Calculated properties

formula & symmetry & case & theory & remark & substitution energy [eV] \\
\hline
Zr2HfSiO8 & No. 82 & substitutional Ga impurity at the Si site, 1 of 4 replaced & PBEsol & - & 4.83 \\
Ge2Si & Imma & As substituting for Ge (next to 4 Ge), 1 in 20 & PBEsol & doubtful & 0.52 \\
rhombohedral AlLaO3 & No. 167 & substitutional Cd impurity at the Al site, 1 of 8 replaced & SCAN & doubtful: it includes the strain energy of another functional's geometry & 9.04 \\
SnSi5Ge6 & P31m & Sb substituting for Ge (site 3 of 3), 1 in 18 & PBEsol & doubtful: it includes the strain energy of another functional's geometry & 0.76 \\
ordered Mg0.5Zn0.5O & No. 8 & substitutional Se impurity at the O site (site 1 of 8), 1 of 16 replaced & r²SCAN & doubtful: it includes the strain energy of another functional's geometry & 4.36 \\
ordered Ga0.6Al0.4P & No. 8 & substitutional S impurity at the P site (site 4 of 5), 1 of 15 replaced & PBE & - & 0.53 \\
Mg2Si & No. 225 & substitutional Cu impurity at the Mg site, 1 of 32 replaced & PBEsol & doubtful & 0.98 \\
Sn6Ge3Si5 & No. 1 & substitutional Al impurity at the Sn site (site 5 of 6), 1 of 12 replaced & PBEsol & doubtful: it includes the strain energy of another functional's geometry & 0.16 \\
In3P2Sb & No. 156 & substitutional Se impurity at the Sb site, 1 of 4 replaced & r²SCAN & doubtful & -0.55 \\
In5BN4P2 & No. 156 & substitutional Ge impurity at the In site (site 1 of 5), 1 of 15 replaced & LDA & doubtful: it includes the strain energy of another functional's geometry & 0.42 \\
NbTiS4 & No. 65 & substitutional N impurity at the S site (next to 2 Nb and 1 Ti), 1 of 16 replaced & PBEsol & - & 0.91 \\
Li2F & No. 164 & substitutional C impurity at the F site, 1 of 9 replaced & PBEsol & doubtful: it includes the strain energy of another functional's geometry & 8.24 \\
C11b WSi2 & - & substitutional Zr impurity at the W site, 1 of 9 replaced & PET-MAD-S 1.6 (machine-learned potential) & - & 0.49 \\
TaWSe3Te & No. 156 & substitutional Sb impurity at the W site, 1 of 4 replaced & r²SCAN & doubtful: it includes the strain energy of another functional's geometry & 3.48 \\
Sb2STe2 & No. 160 & substitutional Bi impurity at the Te site (6-fold site), 1 of 14 replaced & PBE+D3(BJ) & - & 1.05 \\
ordered Ge0.25Si0.75O2 & No. 10 & substitutional Al impurity at the Ge site, 1 of 4 replaced & rev-vdW-DF2 & doubtful: it includes the strain energy of another functional's geometry & -3.05 \\